First-principles data

With DFT-r2SCAN, we obtain for the 99Ru Mössbauer effect in IrMgO6Ru [P-31c] a Ru IS vs. Ru metal of -0.05 mm/s, a nuclear quadrupole coupling constant of ruthenium of 0.37 mm/s, a V_zz at the Ru nucleus of 4.74 ×10²¹ V/m² and a Ru quadrupolar asymmetry parameter η_Q of 0.00.